Calculated properties

According to r²SCAN, zirconium vanadium nitride (ZrV6N7) (R-3, #148) has a density of 6.355 g/cm³, a mean distance to the nearest neighbour of 1.940 Å, a lattice constant a of 7.885 Å, a lattice constant c of 7.205 Å and a mean distance from the Zr site to its 6 nearest neighbours of 2.158 Å.